Simulation summary

When the reaction Ge-Se + HCl → Ge-Cl + H-Se of one molecule with one Ge-Se bond in GeSe with an amorphous structure (at one 2.41 Å bond picked for a low transition state, with the attacked Ge bonded to 1 Se and 3 Ge, and the leaving Se to 2 Ge at an angle of 113° to the bond, in the product) is calculated with r²SCAN+rVV10 (remark: a learned potential made the glass; the attacked bond doesn't fully break), the internuclear distance r between the attacked germanium and the leaving selenium is 2.57 Å, the Ge–Cl distance (attacked atom to the molecule's Cl) is 2.28 Å, the r(Cl_mol···H_transferred) is 2.91 Å and the leaving Se–transferred H separation is 1.49 Å.